Relaxed structures from a DFT study of Sc at the coincidence interface of Mo(110) with Al-terminated α-Al2O3(0001)

They can include metastable forms and reference structures, such as a clean host or a free molecule. Learned potentials proposed many of the starting structures, and made any amorphous part.

A periodic cell (Al32Mo69O48Sc), relaxed in r2SCAN with the first 27 atoms held:
150
Lattice="6.3667 5.1451 0 -5.4572 7.7176 0 0.1768 0.0924 24.0714" pbc="T T T"
O 5.239 6.445 20.442
O 1.099 3.025 20.467
O 3.167 4.872 20.519
O 0.704 5.77 20.513
O -1.648 6.896 20.548
O 0.429 8.667 20.546
O -2.083 9.647 20.523
O 0.149 11.355 20.457
O -1.373 4.248 20.568
O 2.981 7.551 20.59
O -4.165 8.044 20.561
O 2.474 10.257 20.609
Al -0.515 2.808 21.089
Al 4.003 3.462 21.083
Al -3.272 6.664 21.111
Al 1.34 7.282 21.09
Mo -1.256 5.036 23.339
Mo 3.264 7.663 23.337
Mo 2.335 2.534 23.378
Mo 1.412 5.126 23.393
Mo -4.881 7.73 23.399
Mo 2.358 10.253 23.37
Mo 4.191 5.142 23.454
Mo -2.11 7.685 23.47
Mo -0.348 10.283 23.501
Mo 0.545 7.733 23.584
Mo -0.367 2.527 23.663
Mo 1.322 1.164 1.514
Mo -2.363 3.765 1.497
Mo 0.401 3.776 1.539
Mo 3.098 3.75 1.481
Mo -3.238 6.32 1.475
Mo -0.529 6.312 1.528
Mo 2.209 6.332 1.5
Mo -1.446 8.921 1.543
Mo 1.326 8.9 1.533
Mo 0.407 11.471 1.49
Mo 4.904 6.298 1.567
Mo -1.427 5.045 3.74
Mo 1.313 5.044 3.746
Mo 4.037 5.042 3.747
Mo -5.055 7.616 3.748
Mo 0.402 7.618 3.75
Mo -0.513 10.197 3.743
Mo 2.218 10.197 3.745
Mo -0.504 2.475 3.752
Mo 2.218 2.475 3.758
Mo -2.328 7.619 3.757
Mo 3.123 7.628 3.761
Mo 1.318 1.206 5.976
Mo -2.314 3.771 5.967
Mo 0.405 3.781 5.972
Mo 3.151 3.777 5.986
Mo -3.22 6.347 5.965
Mo -0.486 6.349 5.979
Mo 2.231 6.343 5.968
Mo 4.951 6.341 5.979
Mo -1.406 8.919 5.966
Mo 1.313 8.918 5.985
Mo 0.421 11.481 5.976
Mo -0.491 2.508 8.178
Mo 2.26 2.491 8.155
Mo -1.396 5.081 8.189
Mo 1.359 5.07 8.232
Mo 4.071 5.066 8.178
Mo -5.065 7.623 8.173
Mo -2.308 7.633 8.18
Mo 3.151 7.637 8.211
Mo 0.426 7.653 8.154
Mo -0.497 10.203 8.239
Mo 2.246 10.196 8.186
Mo 1.279 1.237 10.316
Mo -2.274 3.813 10.396
Mo 0.492 3.832 10.405
Mo -3.198 6.398 10.407
Mo -0.483 6.426 10.416
Mo 2.229 6.422 10.354
Mo -1.392 8.844 10.443
Mo 0.619 11.538 10.397
Mo 4.953 6.346 10.46
Mo 1.359 8.931 10.489
Sc 3.306 3.779 10.68
Mo -0.467 2.621 12.375
Mo -1.384 5.086 12.392
Mo 2.373 10.333 12.443
Mo 2.057 1.856 12.463
Al 2.958 7.667 12.849
Al 6.03 5.061 13.135
Al 1.616 4.647 13.193
Al -0.961 8.473 13.287
O 0.423 1.531 13.949
O 2.281 6.205 13.873
O 4.404 7.609 13.937
O 1.903 8.783 13.92
O 2.431 3.245 14.042
O -0.022 4.347 13.967
O 4.549 4.965 14.048
O -0.25 7.011 14.005
O -2.657 8.349 14.035
O 1.604 11.56 13.977
O -2.333 5.565 14.073
O -0.414 9.94 14.103
Al 4.05 3.483 14.931
Al -3.269 6.804 14.968
Al 1.254 7.353 14.961
Al -0.59 2.872 15.074
Al 3.765 6.181 15.238
Al -0.866 5.67 15.301
Al 0.998 10.097 15.282
Al 1.927 1.778 15.376
O 3.167 4.674 16.138
O 0.739 5.943 16.142
O 0.875 3.039 16.196
O -1.381 4.076 16.173
O 5.282 6.615 16.183
O -1.849 6.932 16.228
O 2.733 7.512 16.154
O -4.111 7.93 16.152
O 0.481 8.522 16.19
O -1.985 9.838 16.223
O 2.549 10.48 16.184
O 0.004 11.391 16.214
Al 3.397 9.073 17.046
Al 1.606 4.588 17.056
Al 6.135 5.211 17.058
Al -1.123 8.442 17.094
Al -0.458 2.835 17.632
Al 4.09 3.465 17.56
Al -3.193 6.677 17.593
Al 1.356 7.338 17.567
O 0.404 1.419 18.342
O 0.211 4.39 18.349
O 4.752 5.019 18.331
O 2.471 3.376 18.356
O -2.348 5.295 18.404
O 2.216 5.953 18.36
O -0.259 7.211 18.384
O 4.284 7.883 18.382
O -2.529 8.226 18.381
O 2.037 8.868 18.382
O -0.523 9.772 18.373
O 1.567 11.713 18.386
Al 1.908 1.76 19.398
Al -0.796 5.644 19.414
Al 3.757 6.282 19.385
Al 1 10.109 19.414
Al 1.65 4.522 19.631
Al 6.164 5.147 19.637
Al -1.104 8.385 19.678
Al 3.471 9.05 19.677

A slab (Al32Mo69O48Sc), relaxed in r2SCAN with the first 27 atoms held:
150
Lattice="6.3667 5.1451 0 -5.4572 7.7176 0 0 0 35.6" pbc="T T F"
O 1.099 3.025 13.116
O 5.239 6.445 13.091
O 0.149 11.355 13.106
O -1.373 4.248 13.217
O 3.167 4.872 13.168
O 0.704 5.77 13.162
O -1.648 6.896 13.197
O 2.981 7.551 13.239
O -4.165 8.044 13.21
O 0.429 8.667 13.195
O -2.083 9.647 13.171
O 2.474 10.257 13.258
Al -0.515 2.808 13.738
Al 4.003 3.462 13.732
Al 1.34 7.282 13.739
Al -3.272 6.664 13.76
Mo 2.335 2.534 16.026
Mo -1.256 5.036 15.988
Mo 1.412 5.126 16.042
Mo -4.881 7.73 16.048
Mo 3.264 7.663 15.986
Mo 2.358 10.253 16.019
Mo 4.191 5.142 16.103
Mo -2.11 7.685 16.119
Mo 0.545 7.733 16.233
Mo -0.348 10.283 16.15
Mo -0.367 2.527 16.312
Al 1.685 4.624 6.508
Al 6.235 5.263 6.498
Al -1.048 8.481 6.502
Al 3.499 9.127 6.512
O 2.569 3.195 6.645
O 0.497 1.675 6.662
O 0.028 4.401 6.684
O 4.578 5.043 6.674
O -2.232 5.535 6.675
O 2.314 6.181 6.667
O -0.164 7.057 6.663
O 4.385 7.702 6.651
O -2.702 8.254 6.681
O 1.844 8.899 6.692
O -0.41 10.033 6.668
O 1.659 11.553 6.658
Al 4.071 3.538 7.546
Al -0.478 2.894 7.551
Al -3.207 6.753 7.561
Al 1.34 7.395 7.564
Al 1.954 1.799 7.812
Al -0.776 5.657 7.823
Al 3.773 6.303 7.811
Al 1.044 10.157 7.824
O 0.932 3.061 8.833
O -1.36 4.055 8.809
O 3.187 4.698 8.787
O 0.764 5.971 8.83
O 5.309 6.617 8.819
O -4.088 7.907 8.799
O 0.461 8.551 8.82
O -1.965 9.823 8.824
O 2.582 10.464 8.841
O 0.022 11.415 8.837
O -1.801 6.913 8.854
O 2.75 7.563 8.851
Al 1.613 4.588 9.693
Al 6.155 5.235 9.692
Al -1.126 8.442 9.713
Al 3.43 9.085 9.719
Al -0.458 2.836 10.155
Al 4.092 3.468 10.151
Al -3.196 6.686 10.168
Al 1.35 7.338 10.166
O 0.399 1.43 10.991
O 2.493 3.373 11.014
O 0.218 4.382 11.001
O 4.761 5.015 10.98
O 2.218 5.961 11.026
O -0.249 7.217 11.048
O 4.309 7.889 11.041
O -2.524 8.224 11.026
O -0.529 9.782 11.022
O 1.581 11.709 11.042
O -2.349 5.306 11.059
O 2.038 8.868 11.05
Al 1.914 1.779 11.989
Al -0.788 5.644 12.014
Al 3.771 6.29 11.986
Al 1.005 10.122 12.014
Al 1.652 4.527 12.253
Al 6.171 5.154 12.258
Al -1.101 8.386 12.296
Al 3.473 9.05 12.307
Mo 1.484 1.245 18.24
Mo -2.205 3.846 18.223
Mo 3.259 3.833 18.207
Mo -3.075 6.404 18.202
Mo 2.37 6.411 18.224
Mo 0.567 11.553 18.217
Mo 0.561 3.858 18.266
Mo -0.367 6.394 18.252
Mo 5.069 6.386 18.287
Mo -1.285 9.002 18.267
Mo 1.488 8.982 18.256
Mo 2.365 2.548 20.483
Mo -0.36 2.551 20.477
Mo -1.278 5.125 20.473
Mo 1.457 5.121 20.473
Mo 4.183 5.119 20.476
Mo -4.903 7.692 20.48
Mo -2.182 7.69 20.48
Mo 0.551 7.695 20.481
Mo 3.275 7.704 20.486
Mo -0.366 10.27 20.469
Mo 2.366 10.275 20.476
Mo 1.451 1.26 22.707
Mo -2.182 3.831 22.7
Mo 0.547 3.841 22.706
Mo 3.282 3.843 22.704
Mo -3.088 6.41 22.709
Mo -0.369 6.412 22.702
Mo 2.36 6.414 22.707
Mo 5.089 6.404 22.705
Mo -1.277 8.991 22.712
Mo 1.446 8.989 22.718
Mo 0.556 11.552 22.709
Mo 2.363 2.549 24.935
Mo -0.364 2.554 24.935
Mo -1.275 5.123 24.929
Mo 4.185 5.124 24.91
Mo 1.472 5.15 24.932
Mo -4.934 7.681 24.929
Mo 0.541 7.708 24.921
Mo 3.272 7.676 24.944
Mo -0.386 10.279 24.946
Mo 2.379 10.273 24.925
Mo -2.185 7.697 24.958
Mo 1.401 8.941 27.046
Mo 3.253 3.834 27.142
Mo -0.38 6.392 27.129
Mo 2.373 6.435 27.093
Mo 5.125 6.435 27.125
Mo 0.585 11.546 27.097
Mo 1.484 1.245 27.188
Mo 0.578 3.849 27.155
Mo -2.201 3.874 27.213
Mo -3.126 6.408 27.177
Mo -1.301 8.967 27.165
Mo 2.262 2.564 29.047
Mo -0.313 2.634 29.083
Mo -1.183 5.084 29.067
Sc 2.309 9.947 29.316

A slab (Al32Mo69O48Sc), relaxed in r2SCAN with the first 27 atoms held:
150
Lattice="6.3667 5.1451 0 -5.4572 7.7176 0 0 0 35.6" pbc="T T F"
O 1.099 3.025 13.116
O 5.239 6.445 13.091
O 0.149 11.355 13.106
O -1.373 4.248 13.217
O 3.167 4.872 13.168
O 0.704 5.77 13.162
O -1.648 6.896 13.197
O 2.981 7.551 13.239
O -4.165 8.044 13.21
O 0.429 8.667 13.195
O -2.083 9.647 13.171
O 2.474 10.257 13.258
Al -0.515 2.808 13.738
Al 4.003 3.462 13.732
Al 1.34 7.282 13.739
Al -3.272 6.664 13.76
Mo 2.335 2.534 16.026
Mo -1.256 5.036 15.988
Mo 1.412 5.126 16.042
Mo -4.881 7.73 16.048
Mo 3.264 7.663 15.986
Mo 2.358 10.253 16.019
Mo 4.191 5.142 16.103
Mo -2.11 7.685 16.119
Mo 0.545 7.733 16.233
Mo -0.348 10.283 16.15
Mo -0.367 2.527 16.312
Al 1.685 4.624 6.51
Al 6.235 5.263 6.5
Al -1.048 8.481 6.503
Al 3.499 9.127 6.514
O 2.569 3.195 6.646
O 0.497 1.674 6.664
O 0.028 4.401 6.686
O 4.578 5.042 6.675
O -2.232 5.535 6.676
O 2.314 6.181 6.669
O -0.164 7.057 6.665
O 4.385 7.702 6.652
O -2.702 8.254 6.683
O 1.844 8.899 6.693
O -0.41 10.032 6.669
O 1.659 11.553 6.659
Al 4.071 3.538 7.547
Al -0.478 2.894 7.553
Al -3.207 6.753 7.562
Al 1.34 7.395 7.565
Al 1.954 1.799 7.813
Al -0.776 5.657 7.825
Al 3.773 6.303 7.813
Al 1.044 10.157 7.825
O 0.932 3.06 8.834
O -1.36 4.055 8.811
O 3.187 4.697 8.788
O 0.764 5.971 8.831
O 5.309 6.617 8.82
O -4.087 7.906 8.801
O 0.462 8.55 8.822
O -1.965 9.823 8.825
O 2.583 10.464 8.842
O 0.022 11.415 8.839
O -1.8 6.913 8.855
O 2.75 7.563 8.852
Al 1.613 4.587 9.694
Al 6.155 5.235 9.693
Al -1.126 8.442 9.714
Al 3.43 9.084 9.72
Al -0.458 2.836 10.156
Al 4.092 3.468 10.152
Al -3.196 6.685 10.169
Al 1.35 7.338 10.168
O 0.399 1.43 10.992
O 2.493 3.373 11.015
O 0.218 4.382 11.002
O 4.761 5.015 10.981
O 2.218 5.961 11.027
O -0.249 7.217 11.049
O 4.309 7.889 11.043
O -2.524 8.224 11.027
O -0.529 9.782 11.023
O 1.581 11.708 11.044
O -2.349 5.306 11.06
O 2.038 8.868 11.052
Al 1.915 1.78 11.989
Al -0.787 5.644 12.014
Al 3.771 6.29 11.987
Al 1.005 10.123 12.014
Al 1.652 4.528 12.254
Al 6.171 5.154 12.259
Al -1.102 8.386 12.297
Al 3.473 9.05 12.307
Mo 1.485 1.241 18.243
Mo -2.201 3.845 18.227
Mo 3.261 3.831 18.206
Mo -3.074 6.401 18.2
Mo 2.373 6.41 18.224
Mo 0.569 11.547 18.219
Mo 0.565 3.855 18.265
Mo -0.364 6.393 18.251
Mo 5.073 6.381 18.286
Mo -1.285 9.001 18.265
Mo 1.491 8.979 18.256
Mo -0.355 2.548 20.477
Mo 2.371 2.545 20.485
Mo -1.274 5.118 20.47
Mo 1.464 5.118 20.476
Mo 4.191 5.115 20.473
Mo -4.897 7.691 20.481
Mo -2.175 7.687 20.485
Mo 0.554 7.69 20.477
Mo 3.283 7.696 20.484
Mo -0.358 10.269 20.464
Mo 2.371 10.267 20.48
Mo 1.453 1.259 22.703
Mo -2.168 3.828 22.71
Mo 0.554 3.831 22.706
Mo 3.293 3.836 22.705
Mo -3.08 6.409 22.699
Mo -0.351 6.405 22.703
Mo 2.369 6.4 22.698
Mo 5.096 6.4 22.717
Mo -1.276 8.983 22.713
Mo 1.461 8.985 22.707
Mo 0.564 11.547 22.712
Mo -0.352 2.546 24.943
Mo -1.27 5.112 24.907
Mo 1.502 5.138 24.927
Mo 4.195 5.117 24.916
Mo -4.905 7.669 24.939
Mo -2.18 7.719 24.92
Mo 0.55 7.695 24.895
Mo 2.388 10.259 24.937
Mo 2.364 2.552 24.952
Mo 3.281 7.677 24.958
Mo -0.368 10.282 24.959
Mo -0.325 6.471 26.985
Mo 2.403 6.43 27.096
Mo 5.147 6.378 27.116
Mo 1.409 8.996 27.093
Mo 0.565 11.547 27.124
Mo 1.501 1.237 27.194
Mo 3.247 3.816 27.159
Mo 0.539 3.883 27.189
Mo -3.055 6.38 27.194
Mo -1.279 8.973 27.163
Mo -2.184 3.831 27.275
Mo 2.645 9.944 28.964
Mo 2.234 2.536 29.071
Mo -0.283 2.615 29.056
Sc -0.856 5.491 29.342

A slab (Al32Mo70O48Sc), relaxed in r2SCAN with the first 27 atoms held:
151
Lattice="6.3667 5.1451 0 -5.4572 7.7176 0 0 0 35.6" pbc="T T F"
O 1.099 3.025 13.116
O 5.239 6.445 13.091
O 0.149 11.355 13.106
O -1.373 4.248 13.217
O 3.167 4.872 13.168
O 0.704 5.77 13.162
O -1.648 6.896 13.197
O 2.981 7.551 13.239
O -4.165 8.044 13.21
O 0.429 8.667 13.195
O -2.083 9.647 13.171
O 2.474 10.257 13.258
Al -0.515 2.808 13.738
Al 4.003 3.462 13.732
Al 1.34 7.282 13.739
Al -3.272 6.664 13.76
Mo 2.335 2.534 16.026
Mo -1.256 5.036 15.988
Mo 1.412 5.126 16.042
Mo -4.881 7.73 16.048
Mo 3.264 7.663 15.986
Mo 2.358 10.253 16.019
Mo 4.191 5.142 16.103
Mo -2.11 7.685 16.119
Mo 0.545 7.733 16.233
Mo -0.348 10.283 16.15
Mo -0.367 2.527 16.312
Al 1.684 4.624 6.509
Al 6.235 5.263 6.5
Al -1.047 8.481 6.503
Al 3.499 9.127 6.514
O 2.569 3.195 6.646
O 0.497 1.674 6.663
O 0.028 4.401 6.686
O 4.578 5.042 6.675
O -2.232 5.534 6.676
O 2.314 6.181 6.669
O -0.163 7.056 6.665
O 4.385 7.701 6.652
O -2.702 8.254 6.683
O 1.844 8.899 6.693
O -0.41 10.032 6.669
O 1.659 11.553 6.659
Al 4.071 3.538 7.547
Al -0.478 2.894 7.553
Al -3.206 6.753 7.562
Al 1.34 7.395 7.565
Al 1.955 1.799 7.813
Al -0.776 5.657 7.825
Al 3.773 6.303 7.813
Al 1.044 10.157 7.825
O 0.933 3.06 8.834
O -1.36 4.055 8.811
O 3.188 4.697 8.789
O 0.764 5.971 8.831
O 5.309 6.617 8.819
O -4.087 7.906 8.801
O 0.462 8.55 8.822
O -1.965 9.823 8.825
O 2.583 10.464 8.842
O 0.023 11.415 8.838
O -1.8 6.912 8.855
O 2.75 7.563 8.852
Al 1.613 4.587 9.694
Al 6.155 5.235 9.693
Al -1.126 8.442 9.714
Al 3.429 9.084 9.72
Al -0.458 2.836 10.156
Al 4.092 3.468 10.152
Al -3.196 6.685 10.169
Al 1.35 7.337 10.168
O 0.399 1.43 10.992
O 2.493 3.373 11.015
O 0.218 4.382 11.002
O 4.761 5.015 10.981
O 2.218 5.96 11.027
O -0.249 7.217 11.049
O 4.309 7.889 11.042
O -2.524 8.224 11.027
O -0.528 9.782 11.023
O 1.581 11.708 11.044
O -2.349 5.306 11.06
O 2.038 8.868 11.052
Al 1.915 1.78 11.989
Al -0.788 5.644 12.014
Al 3.771 6.29 11.987
Al 1.005 10.123 12.014
Al 1.652 4.528 12.254
Al 6.171 5.154 12.259
Al -1.101 8.386 12.297
Al 3.473 9.05 12.308
Mo 1.484 1.242 18.242
Mo -2.203 3.845 18.224
Mo 3.259 3.831 18.206
Mo -3.078 6.4 18.2
Mo 2.371 6.411 18.225
Mo 0.566 11.549 18.218
Mo 0.562 3.854 18.265
Mo -0.368 6.392 18.252
Mo 5.071 6.382 18.286
Mo -1.285 9.001 18.266
Mo 1.488 8.979 18.255
Mo -0.36 2.549 20.478
Mo 2.368 2.546 20.488
Mo -1.279 5.118 20.47
Mo 1.457 5.115 20.474
Mo 4.185 5.115 20.474
Mo -4.902 7.689 20.478
Mo -2.18 7.689 20.486
Mo 0.55 7.69 20.484
Mo 3.273 7.695 20.483
Mo -0.363 10.268 20.465
Mo 2.369 10.27 20.477
Mo 1.45 1.257 22.706
Mo -2.183 3.83 22.707
Mo 0.541 3.832 22.706
Mo 3.288 3.831 22.707
Mo -3.087 6.409 22.703
Mo -0.359 6.411 22.703
Mo 2.368 6.399 22.7
Mo 5.093 6.394 22.706
Mo -1.284 8.98 22.715
Mo 1.442 8.981 22.711
Mo 0.554 11.545 22.714
Mo -0.363 2.537 24.941
Mo 2.365 2.549 24.944
Mo -1.285 5.125 24.926
Mo 1.459 5.128 24.914
Mo 4.198 5.112 24.917
Mo -4.922 7.685 24.94
Mo -2.173 7.707 24.939
Mo 0.54 7.694 24.889
Mo 3.272 7.681 24.922
Mo 2.361 10.262 24.938
Mo -0.366 10.265 24.974
Mo 2.394 6.424 27.02
Mo 0.534 3.86 27.13
Mo 5.114 6.38 27.142
Mo -1.257 8.955 27.095
Mo 1.475 8.981 27.143
Mo 1.457 1.281 27.194
Mo -2.181 3.802 27.185
Mo 3.248 3.829 27.207
Mo -3.129 6.419 27.151
Mo -0.382 6.409 27.18
Mo 0.542 11.572 27.162
Mo 2.423 10.271 29.015
Mo 2.262 2.531 29.111
Mo -1.356 5.092 29.132
Mo -0.247 2.716 29.164
Sc 1.535 5.27 29.386
